Computed values

Mo2SSe3 (P3m1), neutral S-on-Se antisite (site 1 of 3), 24-atom cell, from the pure elements / DFT (LDA) (remark: doubtful: it includes the strain energy of another functional's geometry) / formation energy: -0.52 eV
hafnium phosphide (HfP) (Fm-3m), (001) facet, slab thickness = 7.9 Å / DFT (LDA) / calculated band gap: 0.00 eV
magnesium zinc oxide (MgZn2O3) (C2/m), (100) facet, slab thickness = 8.9 Å / PBE+D3(BJ) / electron affinity: 4.12 eV
scandium indium nitride (Sc5InN6) (C2/m) / MACE-MPA-0+D3(BJ) (machine-learned potential) / volume: 11.4 Å³ per atom
(110)-oriented ordered Mg0.5Zn0.5O surface (P4/mmm), slab thickness = 17.0 Å / PBEsol+D3(BJ) / surface energy: 1.56 J/m²
CuAu-ordered Ga0.5Al0.5N (P-4m2), neutral missing nitrogen atom, 32 atoms per supercell, pure elements as reference / AM05 (remark: doubtful: it includes the strain energy of another functional's geometry) / formation energy: 4.98 eV
CuAlTi2O6 (R3) / DFT (LDA) / volume: 9.5 Å³ per atom
SiC (R-3m), (11-20) surface, 6.2 Å film / DFT-PBE / work function: 4.98 eV [experimental value: SiC (6H, P63mc): work function 4.7 eV (300 K, n-type)]
CuRu (P4/mmm) / DFT-PBE / density of states within about 0.4 eV of the Fermi level: 1.178 states/eV per atom
magnesium zinc oxide (Mg2ZnO3) (P-3m1), (11-20) facet, slab thickness = 4.5 Å / PBE+D3 / calculated band gap: 0.35 eV
Tl3AsSe3 (R3m) / DFT-HSE06 / calculated band gap: 1.49 eV [experimental value: band gap 1.3 eV]
rubidium rhenium oxide (RbReO4) (C2/c), technetium on the rhenium site, sublattice concentration 1/4 / MACE-MPA-0 (machine-learned potential) / substitution energy: 1.24 eV
Ge5Si (P3m1), gallium on the germanium site (site 7 of 10), Ga doping level: 2.5% / DFT-PBEsol (remark: doubtful) / net spin moment of the cell: 0.161 μB / largest spin moment on one atom: 0.007 μB
lithium niobium bismuth oxide (Li2NbBiO6) (R-3) / MACE-MPA-0+D3(BJ) (machine-learned potential) / formation energy: -2.03 eV per atom
Ga3AlN3As (P3m1) / WC / density of states within about 0.4 eV of the Fermi level: 0.142 states/eV per atom
titanium molybdenum carbide (TiMoC) (P3m1), oxygen on the carbon site, O doping level: 25% / DFT-PBEsol / density of states within about 0.4 eV of the Fermi level: 0.501 states/eV per atom
(010)-oriented ordered Zr0.5Ti0.5Si surface (P21/m), slab thickness = 7.4 Å / DFT-PBE / density of states within about 0.2 eV of the Fermi level: 0.605 states/eV per atom
lutetium scandium nickel antimonide (LuScNi2Sb2) (R3m), (11-20) facet, slab thickness = 4.3 Å / DFT-PBEsol / calculated smallest direct gap: 0.304 eV
tantalum phosphide (TaP) (I41md), (110) facet, slab thickness = 5.9 Å / LAK / electron affinity: 3.83 eV
PdSeS (P212121) / DFT-PBEsol / volume: 19.9 Å³ per atom
(11-20)-oriented intermetallic Au3AgIn surface (P3m1), slab thickness = 6.9 Å / DFT-PBE / surface energy: 0.67 J/m²
GeSi7 (R3), Bi substituting for Ge, 1 in 4 / SevenNet-l3i5 (machine-learned potential) / substitution energy: 0.95 eV
intermetallic Ni5Au7AgIn3 (Amm2), arsenic on the indium site (next to 10 Au and 2 Ni), sublattice concentration 1/6 / DFT-PBEsol / substitution energy: 1.08 eV
(110)-oriented HfSiO4 surface (I41/amd), slab thickness = 9.3 Å / r2SCAN+D3(BJ)-ATM / surface energy: 1.65 J/m²
(111)-oriented intermetallic Al3Co surface (Pm-3m), slab thickness = 8.6 Å / SevenNet-0 (machine-learned potential) / surface energy: 0.57 J/m²
niobium tungsten molybdenum selenide (Nb2WMoSe8) (Pmm2), chlorine on the selenium site (site 2 of 4), sublattice concentration 1/16 / MS2 / density of states within about 0.4 eV of the Fermi level: 0.310 states/eV per atom
chalcopyrite SnCdP2 (I-42d) / PBE+D3 / calculated band gap: 0.39 eV [experimental value: band gap 1.14 eV]
SnSiGe2 (R3m), In substituting for Si (site 2 of 2), 1 in 8 / DFT-PBEsol / substitution energy: 0.21 eV
(010)-oriented AlInPAs surface (Cc), slab thickness = 8.2 Å / HSE06@PBE / calculated band gap: 1.96 eV
rock salt MnO, gold on the manganese site, sublattice concentration 1/16 / DFT-PBE (remark: not the ground state) / density of states within about 0.4 eV of the Fermi level: 0.334 states/eV per atom / spin polarisation near the Fermi level: 26.27 % / net spin moment of the cell: 71.66 μB / largest spin moment on one atom: 4.458 μB
cobalt palladium nickel silicide (CoPd2Ni5Si8) (Pm) / DFT-r2SCAN / formation energy: -0.46 eV per atom
θ-Al2Cu (I4/mcm), Pd substituting for Cu, 1 in 8 / DFT-r2SCAN / substitution energy: -1.11 eV